Simulation summary

Calculations on Ti₃As [Pm3̄n] with r2SCAN meta-GGA yield an average DOS within approximately ±0.2 eV of the Fermi level of 1.432 states/eV per atom.
With PBEsol+SOC, we obtain for EuSrTi2O6 [I-42m] an average DOS within approximately ±0.2 eV of the Fermi level of 0.841 states/eV per atom, a largest local magnetic moment (spin contribution) of 6.384 μ_B and a maximum on-site orbital magnetic moment (absolute value) of 0.559 μ_B.
Calculations on ScNbRuIn [P4mm] (-0.8% uniaxial strain along [100]) with LAK yield an average DOS within approximately ±0.2 eV of the Fermi level of 0.722 states/eV per atom and a mean magnitude of the group velocity on the Fermi surface of 2.557 10⁵ m/s.
Calculations on Ti4PbSiN2 [P-6m2] (on the lattice of Ti4SnSiN2) with WC yield an average DOS within approximately ±0.2 eV of the Fermi level of 0.638 states/eV per atom.
Calculations on Ti2ZrSe2Te4 [P3m1] (-1.6% biaxial strain in the (0001) plane) with r2SCAN+rVV10 yield an average DOS within approximately ±0.2 eV of the Fermi level of 0.488 states/eV per atom, a strain energy E_s of 4.944 meV atom⁻¹ and a mean in-plane stress (negative in compression) of -1.829 GPa.
With DFT-LDA, we obtain for Li₃SbSe₄ [I4/mmm] an average DOS within approximately ±0.2 eV of the Fermi level of 0.701 states/eV per atom.
With r2SCAN meta-GGA, we obtain for Zr₆Si₂BC [C2/m] an average DOS within approximately ±0.2 eV of the Fermi level of 0.603 states/eV per atom.
With rSCAN, we obtain for ZnGeTe [P3m1] an average DOS within approximately ±0.2 eV of the Fermi level of 0.347 states/eV per atom and a mean magnitude of the group velocity on the Fermi surface of 8.087 10⁵ m/s.
Calculations on RuNb₇ [Im3̄m] (+3% uniaxial strain along [001]) with DFT (PBEsol) yield an average DOS within approximately ±0.2 eV of the Fermi level of 1.021 states/eV per atom, a strain energy E_s of 10.24 meV atom⁻¹ and a tension-positive uniaxial stress of 6.493 GPa.
Calculations on BiSn₂Au [P4/mmm] with DFT (PBEsol) yield an average DOS within approximately ±0.2 eV of the Fermi level of 0.472 states/eV per atom, a mean magnitude of the group velocity on the Fermi surface of 10.12 10⁵ m/s and a relative energy E_rel (reference: P21/m structure) of 31.53 meV atom⁻¹.
With HSE06 hybrid DFT, we obtain for La2PdNiSb2 [P-6m2] an average DOS within approximately ±0.2 eV of the Fermi level of 0.412 states/eV per atom, a Hill shear modulus of 38.58 GPa, an E_VRH of 100.7 GPa, a single-crystal elastic constant C11 of 159.2 GPa, a single-crystal elastic constant C12 of 90.50 GPa and a single-crystal elastic constant C13 of 49.22 GPa.
With r2SCAN meta-GGA, we obtain for Fe6AlSn [P4/mmm] an average DOS within approximately ±0.2 eV of the Fermi level of 0.787 states/eV per atom, a spin polarization ratio near the Fermi energy of -56.33 % and a largest local magnetic moment (spin contribution) of 2.712 μ_B.
With r2SCAN meta-GGA, we obtain for Ti6CSe2 [C2/m] (-1.2% biaxial strain in the (001) plane) an average DOS within approximately ±0.2 eV of the Fermi level of 0.631 states/eV per atom, a strain energy E_s of 3.122 meV atom⁻¹ and a mean in-plane stress (negative in compression) of -2.882 GPa.
Calculations on Al₂In [I4/mmm] with DFT-LDA yield an average DOS within approximately ±0.2 eV of the Fermi level of 0.419 states/eV per atom and a mean magnitude of the group velocity on the Fermi surface of 12.03 10⁵ m/s.
Calculations on Hf4AuGeC2 [P-6m2] (+3% biaxial strain in the (0001) plane, other dimensions held) with DFT (PBEsol) yield an average DOS within approximately ±0.2 eV of the Fermi level of 0.469 states/eV per atom, a strain energy E_s of 32.82 meV atom⁻¹ and a mean in-plane stress (negative in compression) of 10.40 GPa.
Calculations on TiNb2Ru4Al [R-3m] with HSE06 hybrid DFT yield an average DOS within approximately ±0.2 eV of the Fermi level of 0.207 states/eV per atom, a Hill shear modulus of 139.3 GPa, an E_VRH of 354.3 GPa, a single-crystal elastic constant C11 of 443.2 GPa, a single-crystal elastic constant C12 of 159.8 GPa and a single-crystal elastic constant C13 of 173.9 GPa.